DFT results

compound; space group; system; functional; remark; result
N4 Nb1 Ti3; Pm-3m; -; HISS; -; density of states within about 0.4 eV of the Fermi level 0.336 states/eV per atom
K2NbCl6; P4/mnc; neutral Nb vacancy, 36-atom cell; hybrid DFT (HSE06); -; density of states within about 0.4 eV of the Fermi level 0.379 states/eV per atom
Hf2 O8 Ti1 W1; Pm; Cl at the O position (site 6 of 8), 1 in 16; DFT (r2SCAN); doubtful; "density of states within about 0.4 eV of the Fermi level 0.146 states/eV per atom; spin polarisation near the Fermi level 94.85 %; net spin moment of the cell 5 μB; largest spin moment on one atom 1.435 μB"
C3 N1 Y8; R-3m; -; BEEF-vdW; -; density of states within about 0.4 eV of the Fermi level 0.796 states/eV per atom